crystal	space group	case	method	conduction band minimum below the vacuum level [eV]
Cd2SSe	P3m1	(11-20) surface, 4.2 Å film	PBE+D3(BJ)	3.51